Computed values

crystal; system; method; peak restoring force on Cl [eV/Å]; vertical distance risen by Cl at the point of strongest force [Å]; angle between the flight direction and the surface normal as the Cl comes clear [deg]; E∥ of Cl as it clears the surface [eV]; slab kinetic energy as the Cl atom clears the surface [eV]; maximum substrate atom displacement at the moment of Cl escape [Å]
initially bare Ge(100), with buckled dimers (p(2×2)), then modified (added Cl: 3.1 per nm²); recoil ejection of Cl from the surface, kick along the outward normal to the Cl atom, which has 1 Cl-Ge bond to the surface and is outermost, 1.28 nm² cell at 0 K, one trajectory after a recoil of 4.041 eV; r²SCAN molecular dynamics; 2.30; 0.58; 18; 0.05; 0.16; 0.44